Computed values

Compound	Case	Functional	Ti-N bond distance (bond to the leaving group) [Å]	Imag. freq. (abs. value) [1/cm]
second transition state in the aqueous cleavage of the Ti-N bond of Ti(NH2)3-NHTi(NH2)3 (a cluster model of a nitrogen-rich nitride of Ti) by HF with H3O⁺	3 further explicit waters, etchant at 1 mol/L, its parts already together, a path on which the metal first binds the new group; at this point: Ti-N breaks	B3LYP-D4/C-PCM	3.425	66